{"formula": "Sr2Ca2MgAg", "sg": "P-1", "xc": "r²SCAN", "mean interatomic distance between magnesium and its 8 nearest neighbouring atoms [Å]": 3.415}